{"compound": "gallium molybdate (Ga2Mo3O12)", "space_group": "P2/c", "method": "r2SCAN+U", "calculated density [g/cc]": 5.46, "ΔE vs. competing phases [meV atom⁻¹]": 36}